DFT results

According to r2SCAN molecular dynamics, one impact of a neutral 5 eV Cl atom on monolayer of WS2 (incident along the normal, aimed at a point 0.1 Å from the highest W atom, on a line that passes 1.77 Å from S at the top and 1.80 Å from S at the top, slab at 0 K) (remark: one trajectory, not a mean) has a max. Cl depth relative to the highest host atom (positive below, negative above) of -1.14 angstrom, a projectile–S distance of closest approach of 2.10 angstrom, a projectile–W distance of closest approach of 2.74 angstrom, a maximum S recoil energy in the slab of 0.70 eV and a maximum W recoil energy in the slab of 0.22 eV.